Formula	Space group	Case	Theory	Molecular H2O adsorption energy (DFT, r2SCAN) [eV]
Ni15PdAl4	#123	(115) surface plane	r2SCAN	-0.50
HfZr4TiSi4	#83	(121) surface plane	r2SCAN	-1.38
RbHf5Te8	#12	(20-1) surface plane	r2SCAN	-0.72
Ta2NbOs	#225	(110) surface plane	r2SCAN	-0.88